Q: What does r2SCAN give for YPd<sub>9</sub>Au<sub>2</sub> in P4/mmm?
A: The interband ε2 (0.5 eV) is 84, the interband ε2 (0.75 eV) is 56, the interband ε2 (1 eV) is 40, the interband ε2 (1.25 eV) is 34, the interband ε2 (1.5 eV) is 26 and the interband ε2 (2 eV) is 15.

Task: estimate the r2SCAN result for BiGa2OF7 in Imm2.
Answer: mean Bader basin volume (Bi) 18.5 Å³, mean Bader basin volume (Ga) 6.7 Å³, mean Bader basin volume (O) 14.9 Å³ and mean Bader basin volume (F) 15.4 Å³

Q: What does r2SCAN give for Ti<sub>3</sub>Nb<sub>2</sub>In in P4/mmm?
A: The volume is 18.3 Å³/atom.

Q: What does r2SCAN+rVV10 give for La<sub>4</sub>BiSb<sub>2</sub>Se in P2/m?
A: The theoretical band gap is 0.00 eV.

Task: estimate the r2SCAN result for SrCu3As2 in C2/m.
Answer: states at the Fermi level per eV per atom of its element (Sr 4d) 0.16, states at the Fermi level per eV per atom of its element (Cu 3d) 0.14, states at the Fermi level per eV per atom of its element (As 4s) 0.025 and states at the Fermi level per eV per atom of its element (As 4p) 0.43

Task: estimate the r2SCAN result for MgZrPt<sub>4</sub>Zn<sub>2</sub> in P4/mmm.
Answer: field gradient Vzz (Mg) 0.43 ×10²¹ V/m², field gradient's asymmetry (Mg) 0.00, quadrupole coupling size (Mg) 2.08 MHz, highest NQR line (Mg) 0.624 MHz, field gradient Vzz (Zr) 1.82 ×10²¹ V/m² and field gradient's asymmetry (Zr) 0.00

Task: estimate the r2SCAN result for Mg<sub>6</sub>Pd<sub>5</sub>As in Immm.
Answer: resistivity times mean free path along worst axis 18.4 ×10⁻¹⁶ Ω m²

Q: What does r2SCAN give for ZrTaN<sub>3</sub> in Pnma?
A: The cohesive energy with spin-orbit coupling is 6.96 eV/atom.

Task: estimate the r2SCAN+rVV10 result for Sr<sub>3</sub>Al<sub>2</sub>As<sub>4</sub> in Pnnm.
Answer: electron density of states mass 0.71 m_e, effective density of conduction states at 300 K 1.5e+19 per cm³, distance to the next conduction band 0.00 eV, hole mass 0.47 m_e, hole density of states mass 1.3 m_e and effective density of valence states at 300 K 3.9e+19 per cm³

Q: What does r2SCAN give for uranium arsenide in R-3m?
A: The band centre from the Fermi level (filled shells, As 4p) is -2.69 eV.

Q: What does r2SCAN give for Zr<sub>3</sub>In in I4/mmm?
A: The mean interband ε2 from 800 to 2500 nm is 41.

Q: What does r2SCAN give for La<sub>5</sub>YMg<sub>4</sub> in P4/mmm?
A: The bulk modulus is 34 GPa.